First-principles data

formula & symmetry & system & theory & remark & average volume per atom [Å3/atom] \\
\hline
ZnFeMn2 & F-43m, No. 216 & - & DFT (PBEsol) & doubtful & 11 \\
IrRu3 & P63/mmc, No. 194 & - & MS2 & - & 14 \\
InLaAl2Si & I4mm, No. 107 & - & DFT (r2SCAN) & - & 22 \\
InMo3 & Pm-3n, No. 223 & - & DFT (r2SCAN) & - & 17 \\
ScInN2 & R-3m & +1.6% biaxial strain in the (0001) plane & DFT (r2SCAN) & - & 12 \\
ZnPb3STe3 & Amm2, No. 38 & - & DFT (r2SCAN) & - & 33 \\
Sn2CaSe2S & Amm2, No. 38 & - & HISS & - & 26 \\
AuS & C2/m & - & HSE06+D3 & - & 23 \\
zirconium trisulfide & P21/m, No. 11 & -2% uniaxial strain along [100] & GFN1-xTB (tight binding) & doubtful: it relaxed to a cell whose proportions differ from the given one's by over 8% & 19 \\
ZnHg4SeTe4 & R3m, No. 160 & - & r2SCAN+D3(BJ)-ATM & - & 32 \\
Cs2ThSnS4 & P2/m & - & HISS+SOC & - & 31 \\
ZnSnMg4O6 & C2/m, No. 12 & - & DFT (r2SCAN) & - & 11 \\